compound	symmetry	case	method	lattice thermal conductivity [W/(m K)]	isotopically pure lattice thermal conductivity [W/(m K)]	lattice thermal conductivity in 100 nm grains [W/(m K)]	lattice thermal diffusivity [mm²/s]	isochoric heat capacity [MJ/(m³ K)]	heat capacity weighted anharmonic linewidth percent of frequency
monoclinic Cu$_2$NiGeO$_4$	No. 10	at 300 K	r2SCAN+U	28	28	12	9.5	2.92	1.2